Computed values

[BEEF-vdW] rock-salt NbC (space group Fm-3m, no. 225), compare: mixture: formation energy in BEEF-vdW = -0.523 eV per atom, spread of the formation energy over BEEF-vdW's ensemble = 0.196 eV per atom, spread of the energy above the mixture of its competing phases = 32 meV per atom, share of the ensemble in which it lies below the mixture of its competing phases = 28 % [expt.: formation enthalpy = -138.9 kJ/mol (298 K)]